{"formula": "tetragonal BiLa2Te", "sg": "I41/amd", "xc": "r2SCAN+SOC", "density of states within about 0.2 eV of the Fermi energy [states/eV per atom]": 0.501}
{"formula": "TiCoPtAl", "sg": "I-4m2", "case": "Nb substituting for Ti, 1 in 8", "xc": "LDA", "remark": "doubtful: it includes the strain energy of another functional's geometry", "ΔE_sub [eV]": 1.30}
{"formula": "tetragonal In2ZnPt9", "sg": "P4/mmm", "case": "Pt_In⁰, pure-element reservoirs, 24-atom supercell", "xc": "PBEsol", "E_form [eV]": 1.79}
{"formula": "monoclinic AlAg2La8", "sg": "C2/m", "case": "(010) surface, film thickness 7.7 Å", "xc": "HSE06", "remark": "doubtful: the cells may differ in a second way, such as a distortion that only some of them made, so their differences needn't come from the stated change", "vacuum work function [eV]": 2.95}